Calculated properties

## hexagonal In$_5$AlN$_5$As [P$\bar{6}$m2]
PET-OMat-S (machine-learned potential) results
remark: doubtful: it includes the strain energy of another functional's geometry
enthalpy of formation: 0.50 eV per atom

## RuRh4Si5 [Cmmm]
PBEsol results
enthalpy of formation: -0.64 eV per atom

## monoclinic copper cadmium aluminum selenide (CuCdAlSe$_3$) [Cm]
HSE06 results
enthalpy of formation: -0.77 eV per atom

## Ti7NbS8 [P-6m2]
PBEsol results
enthalpy of formation: -1.59 eV per atom

## hexagonal zirconium monotelluride (ZrTe) [P6$_3$mc]
PBEsol results
enthalpy of formation: -0.38 eV per atom

## monoclinic tantalum tungsten oxide (Ta$_2$WO$_8$) [Cm]
PBEsol results
enthalpy of formation: -2.61 eV per atom

## monoclinic Ge$_4$Sn$_2$S$_3$Se$_3$ [Cm]
BLYP results
remark: doubtful: it includes the strain energy of another functional's geometry
enthalpy of formation: -0.26 eV per atom

## Hf2TaMoGe2 [Pmc21]
OFR2 results
remark: doubtful: it includes the strain energy of another functional's geometry
enthalpy of formation: -0.63 eV per atom

## trigonal SnGe$_2$STe$_2$ [P$\bar{3}$m1]
r2SCAN results
enthalpy of formation: -0.08 eV per atom

## tetragonal Nb-Cu compound Nb$_7$Cu [I4/mmm]
PET-OMat-S (machine-learned potential) results
enthalpy of formation: 0.08 eV per atom

## tetragonal scandium titanium phosphide (ScTiP$_2$) [P4/mmm]
PBEsol results
enthalpy of formation: -1.32 eV per atom

## tetragonal ordered Si$_{0.5}$Ge$_{0.5}$ [P4$_3$22]
rMS-RPBEl results
enthalpy of formation: 0.02 eV per atom

## triclinic C$_5$H$_6$N$_2$S$_5$ [P$\bar{1}$]
OFR2 results
remark: doubtful: it includes the strain energy of another functional's geometry
enthalpy of formation: -0.01 eV per atom

## AsNS2Cl6 [Immm]
rev-vdW-DF2 results
enthalpy of formation: -0.35 eV per atom

## Fe2Rh2Pd3 [R3m]
MACE-MPA-0 (machine-learned potential) results
enthalpy of formation: -0.02 eV per atom

## Y3Rh2Au [P4/mmm]
PET-OMat-S (machine-learned potential) results
enthalpy of formation: -0.86 eV per atom